DFT results

slab model of the monoclinic HfO2 (010) surface (P21/c, free-standing, 6 cation layers), pristine surface, (1×2) cell by LDA on r²SCAN+rVV10 geometries (remark: not checked against measurements) -> E_surf (mean of both faces) 1.73 J m-2, energy measured from that of the bulk P21/c monoclinic structure 475.0 meV per cation, absolute vacuum-level difference between the two surfaces 0.00 eV
a free-standing (101) film of 6 cation layers cut from tetragonal (P42/nmc) Hf0.5Zr0.5O2, indexed on a 3.6 × 3.6 × 5.2 Å cell, Hf and Zr in alternate planes, bare by one-shot HSE06 on r²SCAN+rVV10 orbitals and geometries (remark: not checked against measurements) -> E_surf (mean of both faces) 1.18 J m-2, energy measured from that of the bulk P21/c monoclinic structure 401.8 meV per cation, energy of the parent bulk crystal relative to the bulk monoclinic (P21/c) phase 125.9 meV per cation
freestanding (210)-oriented antipolar Pbca ZrO2 thin film with a thickness of 5 cation layers, indices based on a 10.1 × 5.3 × 5.1 Å unit cell, bare surfaces by r²SCAN on r²SCAN+rVV10 geometries (remark: not checked against measurements) -> E_surf (mean of both faces) 1.73 J m-2, energy measured from that of the bulk P21/c monoclinic structure 840.1 meV per cation, energy of the parent bulk crystal relative to the bulk monoclinic (P21/c) phase 39.8 meV per cation, absolute vacuum-level difference between the two surfaces 0.11 eV